First-principles data

PBEsol predicts that monoclinic Co₂Cu₂Ni intermetallic [C2/m] has an E_mix (ref. Co₄Ni and Cu₄Ni, both I4/m) of 96.52 meV/atom, a Poisson's ratio νH in the Hill approximation of 0.312, an isotropic aggregate VP of 5.850 km/s, a vt (polycrystal) of 3.059 km/s and a Debye temperature from elastic wave velocities of 461.4 K.
r²SCAN gives CoCu3Ni [Cm] (remark: doubtful: the cell and its end members may not have kept one structure) an E_mix (ref. Co₄Ni and Cu₄Ni, both I4/m) of 82.29 meV/atom.